Calculated properties

- Si on the Al site at the 180° domain boundary on the (11-20) plane in wurtzite AlN, the armchair inversion boundary, charge +1, one defect per 107 Å² of wall: r2SCAN+rVV10 shortest Si bond length at the most stable site at the domain wall 1.76 Å, Bader charge of Si at its most stable site at the domain wall 3.16 e, distance from Si to its nearest bonded neighbour in the preferred domain 1.77 Å, Bader charge on Si in the energetically favoured domain 3.15 e